Computed values

crystal	symmetry	case	functional	remark	result
wurtzite GaN	P63mc	Be on Ga's site next to Ca on Ga's site, net spin 1 μB at charge +1 and 0 μB at charge 0	HISS	the carrier changes its orbital on the way; from an extrapolated curve; such barriers missed their lab check, and real ones can be far lower	classical hole capture barrier at charge 0 from the configuration coordinate diagram 0.03 eV
(101) surface of α-cristobalite SiO2 with 4.9 Q³ silanols/nm²	-	band of the O-H stretch of weakly hydrogen-bonded OH bonded to Si (the lower in wavenumber of 2 such; 2 modes per cell) at the reacting site before the step O-HfCl3* + Me2NNH2 → O-HfCl2(NHNMe2)* + HCl (earlier: HfCl4 binds at O-H and loses Cl as HCl), 1.6 nm² surface cell	rev-vdW-DF2	-	average length of the bonds undergoing the stretching vibration 0.979 Å
the aqueous equilibrium [Ru(C5H7O2)(H2O)4]⁺ ⇌ [Ru(C5H7O2)(OH)(H2O)3] + H⁺	-	ligand, in any protonation state: acetylacetonate	DLPNO-CCSD(T)/CBS//B3LYP-D4 plus ωB97M-V/SMD solvation with no outer waters and a literature proton hydration energy	the same calculation in ωB97M-V/SMD missed its lab check; the method's mean absolute error on like measurements is 4.4 log units; a structure keeps a stray imaginary mode	acid dissociation constant (pKa) at 25 °C 12.9
Ga3AlP4	P-43m	interstitial Ru, an ordered alloy	r²SCAN	the spin is unsure; a lower state may be missing	number of singly occupied orbitals in the +2 charge state 0.0; number of singly occupied orbitals in the +1 charge state 1; number of singly occupied orbitals in the 0 charge state 2; number of singly occupied orbitals in the -1 charge state 1; number of singly occupied orbitals in the -2 charge state 0.0; m_loc(Ru), q = +1, PAW-sphere projection 0.72 μB
tetragonal (P42/nmc) Hf0.25Zr0.75O2:Ba with Ba at a cation-site fraction of 3.12% and compensating V_O at an O-site fraction of 1.56%	-	no applied stress, one SQS realization with cell contents Zr24Hf7BaO63	GGA-PBEsol	not checked against measurements	calculated bandgap (counting any defect levels) 3.92 eV
3C-carborundum	F-43m	substitutional Co on the Si site, spin-polarized, total moment 1 μB at charge state 0 and 2 μB at charge state -1, not the lowest-energy structure but a metastable one at charge state -1	HISS	-	configuration-coordinate difference ΔQ between the q = 0 and q = -1 equilibrium geometries 0.81 amu^½ Å; maximum atomic displacement between charge states 0 and -1 0.06 Å
Ge(110), with one H on each top Ge atom	-	etch step (*Ge)(*GeH)GeF2 + HF(g) + HF(g) → (*Ge)GeF3 + *GeH2 + HF(g) (HF breaking the Ge-Ge chain bond, with a second HF as the proton's relay; once the site has reacted with 1 HF), 1.36 nm² cell	HSE06-D3(BJ)//r²SCAN+rVV10 with a ωB97M-V cluster correction	r2SCAN+rVV10 missed its lab check on barriers	activation barrier relative to the adsorbed reactants 2.34 eV; energy of the transition state with respect to the infinitely separated reactants 1.59 eV; Ea,rev (from adsorbed products) 1.55 eV
Sn_1 on Ta(110)	-	-	transition-state theory on r²SCAN+rVV10	this method missed its lab check on barriers	hopping rate per path in the easiest direction at 25 °C 5e+07 s⁻¹; hopping rate per path in the easiest direction at 100 °C 4.2e+08 s⁻¹; hopping rate per path in the easiest direction at 250 °C 4.7e+09 s⁻¹; hopping rate per path in the easiest direction at 400 °C 1.8e+10 s⁻¹
amorphous In-Zn mixed oxide with a molar In-to-Zn ratio of 1:2	-	defect-free	r²SCAN with semicore states	such values missed their lab check, which had only other elements; a learned potential made the glass	mean absolute ¹¹⁵In quadrupolar coupling constant C_Q averaged over 7 quenched samples 206 MHz; mean absolute ¹¹⁵In quadrupolar coupling constant C_Q (minimum of 7 quenched samples) 190 MHz; site-averaged absolute QCC (C_Q) of In-115, maximum among 7 quenched structures 227 MHz; sample-to-sample 1σ of the mean ¹¹⁵In quadrupolar coupling strength C_Q, 7 quenched samples 14 MHz
bond-breaking step (CH3)3CNH2* → CH3C(CH2)(CH3)NH2* + H* on fluorine-precovered ruthenium (0001), 11.8 F nm⁻²	-	supercell area of 1.02 nm²	optB88-vdW//rev-vdW-DF2	the same calculation in rev-vdW-DF2 missed its lab check on clean surfaces' barriers; the barrier may be too high, as the path starts above the reactants' lowest state	energy barrier for the surface reaction from the adsorbed initial state 1.51 eV; change in apparent activation energy relative to the clean surface, both measured from the gas phase 0.26 eV
SiO2/4H-SiC stack with (0001) and (000-1) interfaces	-	O vacancy with added F (charge +1; 0.9 Å into the amorphous SiO2 from the interface at the Si face (0001) of 4H-SiC; nearest its centre are F at 0.0 Å, Si at 1.7 Å and Si at 1.8 Å) in a stack	PBEsol on HSE06 geometries	atoms' shifts narrowly missed their lab check; one small model of the interface	initial-state contribution to the defect-induced C 1s binding-energy shift of an atom 2.9 Å from the defect's center 0.72 eV; initial-state contribution to the defect-induced C 1s binding-energy shift of an atom 3.0 Å from the defect's center 0.72 eV; initial-state contribution to the defect-induced O 1s binding-energy shift of an atom 3.1 Å from the defect's center 0.47 eV; initial-state contribution to the defect-induced O 1s binding-energy shift of an atom 3.2 Å from the defect's center 0.45 eV; defect-induced ΔEB(O 1s) (initial state, averaged over 2 atoms 3.3 Å from the defect center) 0.46 eV; initial-state contribution to the defect-induced Si 2p binding-energy shift of an atom 3.4 Å from the defect's center 0.45 eV
AlN(0001) covered with H	-	reaction SiH2Cl2(g) + H* → SiH2Cl* + HCl(g) (exchange with a surface group; the molecule's Si atom gives one of its own H atoms to the leaving group, and takes the surface's) at a surface Al atom, one top atom in four left bare, the rest capped with H, 1.00 nm² cell	r²SCAN+rVV10	other bonds change too	zero-point vibrational energy (ZPVE) correction to the energy of reaction, from separated reactants to separated products -0.04 eV